| Crystal | Case | Theory | Remark | Result |
|---|---|---|---|---|
| amorphous SiO2 film surface with an areal OH density of 4.1/nm² | reaction O-[C3H9Si]* + InMe3 → O-InMe2* + [C3H9Si]Me (InMe3 = trimethylindium) at a full inhibitor layer of (dimethylamino)trimethylsilane (bound by SiMe3(NMe2) + H* → SiC3H9* + C2H7N; 2.8 per nm²), 1.45 nm² supercell | ωB97M-V//r²SCAN+rVV10 | not checked against measurements; one patch of a glass that a learned potential made; the slab has a lower form | transition-state energy (relative to the separated reactants) 1.52 eV; activation barrier (from the adsorbed state) 2.23 eV; reaction energy (from the separated reactants to the adsorbed products) -0.25 eV; reaction energy (from the separated reactants to the separated products) -0.04 eV |
| clean (0001) surface of ruthenium | reaction Hf(MeCp)2Me(OMe) → Hf(MeCp)2(OMe)* + Me* (Hf(MeCp)2Me(OMe) = methoxo(methyl)bis(methylcyclopentadienyl)hafnium) at a full inhibitor layer of acetic acid (bound by AcOH → C2H3O2* + ½ H2; 7.6 per nm²), 1.57 nm² supercell | optB88-vdW//r²SCAN+rVV10 | not checked against measurements; a surface atom is drawn up, over an unknown barrier; from a constrained structure, not a true saddle | transition-state energy (relative to the separated reactants) 4.39 eV; activation barrier (from the adsorbed state) 5.18 eV; shift of the transition-state energy by the inhibitor (inhibited less uninhibited surface, each at its best site) 5.69 eV |